First-principles data

Formula; Space group; Case; Theory; Remark; Result
LiCa2Pd3; R-3m; (01-12) surface; RPBE; -; DFT-RPBE adsorption energy E_ads of H -0.57 eV
ScHf5N4; C2/m; -; RPBE; -; DFT-RPBE adsorption energy E_ads of H -0.83 eV
LaGeSi; I41md; (112) surface; RPBE; -; DFT-RPBE adsorption energy E_ads of H -0.01 eV
Mn3B; Cmcm; (010) surface; RPBE; relaxed again to an a axis 6% shorter than its try's; "DFT-RPBE adsorption energy E_ads of H -0.51 eV; RPBE adsorption energy of OH -0.80 eV; ΔE_H* − ΔE_OH* from RPBE 0.29 eV"
spinel Co2TiO4; Fd-3m; (100) surface; RPBE; -; "DFT-RPBE adsorption energy E_ads of H 0.61 eV; RPBE adsorption energy of OOH 3.811 eV; ΔE_H* − ΔE_OOH* from RPBE -3.20 eV"
BaPdSi; P213; -; RPBE; -; "DFT-RPBE adsorption energy E_ads of H -0.38 eV; DFT-RPBE adsorption energy E_ads of S -2.232 eV; difference in energy of adsorption (H minus S) at the GGA-RPBE level 1.85 eV"
Heusler YPd2Pb; -; (110) surface; RPBE; -; "DFT-RPBE adsorption energy E_ads of H -0.30 eV; RPBE adsorption energy of CO -0.97 eV; ΔE_H* − ΔE_CO* from RPBE 0.66 eV"
Mg2In2Te5; P-3m1; (0001) surface; RPBE; -; DFT-RPBE adsorption energy E_ads of H 1.68 eV
ScCoGe; Pnma; (101) surface; RPBE; -; "DFT-RPBE adsorption energy E_ads of H -0.87 eV; RPBE adsorption energy of OH -1.65 eV; ΔE_H* − ΔE_OH* from RPBE 0.78 eV"
Ni4Zn3Si; Im-3m; (110) surface; RPBE; -; "DFT-RPBE adsorption energy E_ads of H -0.31 eV; RPBE adsorption energy of CO -1.09 eV; ΔE_H* − ΔE_CO* from RPBE 0.78 eV"
Mn3Ge2; R-3m; (0001) surface; RPBE; -; "DFT-RPBE adsorption energy E_ads of H -0.78 eV; RPBE adsorption energy of OH -0.69 eV; ΔE_H* − ΔE_OH* from RPBE -0.10 eV"
Pt4Si; P4/nmm; (113) surface; RPBE; -; "DFT-RPBE adsorption energy E_ads of H -0.494 eV; RPBE adsorption energy of CO -1.64 eV; ΔE_H* − ΔE_CO* from RPBE 1.15 eV"